Simulation summary

formula & space group & method & formation energy [eV per atom] \\
\hline
K2PdS & Cmme & DFT-HSE06 & -0.7 \\
CaLaMgSbO6 & Pc & DFT-r2SCAN & -2.9 \\
PbMg39O40 & P-1 & DFT-r2SCAN & -2.9 \\
CrHgO$_{4}$ & I4$_{1}$/amd, #141 & r²SCAN+U & -1.2 \\
Lu$_{2}$Ge$_{2}$O$_{7}$ & C2/m, #12 & r²SCAN+U & -2.9 \\
NiYGe & Pnma, #62 & DFT-r2SCAN & -0.8 \\
SrBaGeO$_{4}$ & Pnma, #62 & DFT-r2SCAN & -2.7 \\
Hf$_{7}$CaO$_{15}$ & P1, #1 & DFT-r2SCAN & -3.7 \\
Zr2Os3Ga & P63/mmc & DFT (LDA) & -0.4 \\
TiSbTe & P4/nmm, #129 & DFT-r2SCAN & -0.4 \\
HfAl$_{2}$MgN$_{4}$ & R$\bar{3}$m, #166 & DFT-r2SCAN & -1.5 \\
Zr$_{5}$C$_{4}$ & R$\bar{3}$m, #166 & DFT-r2SCAN & -0.9 \\